DFT results

F8K2Mn [Pnma] by r2SCAN+rVV10 (remark: the magnetic order is undecided) -> largest atomic moment 1.34 μB, magnetisation 0.08 T, lead of parallel spins over the best other order 0.0 meV per magnetic atom
Co2GdGe2 [I4/mmm] by DFT-r2SCAN -> volume 15.7 Å³/atom